When gaseous TeCl(NiPr2) (name: chloro(diisopropylamido)tellurium) is calculated with ωB97X-D3(BJ), the Te-Cl distance is 2.373 Å, the Te-N distance is 1.946 Å and the Cl-Te-N angle is 102 degrees.